Computed values

The band of the bend of OH bonded to Si (mixed with the Si-O stretch of O bonded to Hf and Si; Si-O stretch of OH bonded to Si; the higher in wavenumber of 2 such; one mode per cell) at the reacting site after the step O-H* + (O)2Hf(C5H5)(NMe2)* → (O)3Hf(C5H5)* + HNMe2 (earlier: HfCp(NMe2)3 binds at O-H and loses NMe2 as HNMe2, then the grafted group loses NMe2 as HNMe2 to another O-H) on a-SiO2 surface at a coverage of 4.1 OH/nm² (1.5 nm² surface cell) was studied in DFT-PBEsol (remark: not checked against measurements; one small patch, and a learned potential made the glass; the product may have lower forms; rough, from few k-points), where its in-plane infrared intensity I_x + I_y per cell equals 260 km/mol.